First-principles data

[PBEsol ΔSCF on r2SCAN+rVV10 geometries] amorphous SiO2 with 4.1 Si-CH3 groups/nm², N atom (in a molecule with no bond to the surface; bonded to 2 C and Zr; one of 3 alike) of intact adsorbed ZrCp(NMe2)3, 0.69 nm⁻² coverage (remark: not checked against measurements; one small patch, and a learned potential made the glass): N 1s CLS w.r.t. N coordinated to 2 C and 1 Zr in the free CpZr(NMe2)3 molecule = -0.58 eV
[B2GP-PLYP-D3(BJ)//ωB97X-D3(BJ)] gas-phase dissociative electron attachment e⁻ + Ta(NtBu)(NEtMe) → Ta(NtBu) + NEtMe⁻ (remark: not checked against measurements): thermochemical threshold at 0 K = 3.29 eV